Calculated properties

compound, space group, system, functional, result
FePt2Zn, P4/mmm, +1.2% biaxial strain in the (001) plane, PBEsol+SOC, density of electronic states g(E) within roughly 0.2 eV on either side of the Fermi level 0.488 states/eV per atom; highest spin magnetic moment among all atomic sites 2.959 Bohr magnetons; max. abs. orbital moment on a single atom 0.063 Bohr magnetons
ReS6W2, P-6m2, -, r2SCAN+D3(BJ), density of electronic states g(E) within roughly 0.2 eV on either side of the Fermi level 0.400 states/eV per atom
Ir4Sc3Zn, R-3m, -, PBEsol, density of electronic states g(E) within roughly 0.2 eV on either side of the Fermi level 0.365 states/eV per atom
AgSe, I4/m, -1.2% uniaxial strain along [001], TASK, density of electronic states g(E) within roughly 0.2 eV on either side of the Fermi level 0.310 states/eV per atom